compound	case	theory	nearest-neighbour distance dNN of Ca (neighbour: F), charge +1 [Å]	off-centre displacement of the Ca atom at charge +1 [Å]	nearest-neighbour distance dNN of Ca (neighbour: F), charge 0 [Å]	off-centre displacement of the Ca atom at charge 0 [Å]	nearest-neighbour distance dNN of Ca (neighbour: F), charge -1 [Å]	off-centre displacement of the Ca atom at charge -1 [Å]
rhombohedral aluminum fluoride	Ca_Al defect	HSE06	2.02	0.52	2.09	0.04	2.12	0.00